According to PBE+D3(BJ), ordered GaTe0.125Se0.875 (P3m1) (-2.4% biaxial strain parallel to (0001), zero out-of-plane strain) has a mean distance to the nearest neighbour of 2.461 Å, a shortest distance from Te to its first shell of neighbours of 2.590 Å and a longest distance from Te to its first shell of neighbours of 2.590 Å.
At the PBE level, SnGe3Si2N8 (Pm) (+1% biaxial strain in the (010) plane, other dimensions held) shows a mean distance to the nearest neighbour of 1.821 Å, a shortest distance from Ge to its first shell of neighbours of 1.859 Å and a longest distance from Ge to its first shell of neighbours of 1.903 Å.
At the PBE+D3(BJ) level, BiSbTe3 (R3m) (+1.5% [1-100] uniaxial strain, lateral dimensions fixed) shows a mean distance to the nearest neighbour of 3.069 Å, a shortest distance from Sb to its first shell of neighbours of 3.018 Å and a longest distance from Sb to its first shell of neighbours of 3.180 Å.
At the rev-vdW-DF2 level, the tungsten rhenium selenide WReSe4 (P-6m2) (in the WReS4 lattice) shows a mean distance to the nearest neighbour of 2.515 Å and a mean distance from the Se site to its 3 nearest neighbours of 2.515 Å.